{"formula": "Cl-decorated O vacancy near the interface of amorphous HfO2 on amorphous SiO2", "case": "1.2 Å into the amorphous HfO2 from interface 1", "xc": "TASK", "remark": "one site in one model; a metastable level in HSE06; the glass itself may hold the carrier; the same calculation in HSE06 missed its lab check", "transition level above valence band of amorphous HfO2 (0/-1) [eV]": 4.40}